crystal & symmetry & system & method & V/N [Å³/atom] \\
\hline
Sn$_{2}$Pb$_{3}$S$_{2}$Se$_{3}$ & R3m & -1.5% biaxial strain in the (11-20) plane & HISS+SOC & 27.0 \\
CaCd2Zn2Te5 & R3m & +0.75% uniaxial strain along [0001] & DFT-PBEsol & 33.1 \\
Ga$_{6}$HfSc & P4/mmm & - & DFT-HSE06 & 17.1 \\
TiCu2Ge & P4/mmm & - & DFT-HSE06 & 13.9 \\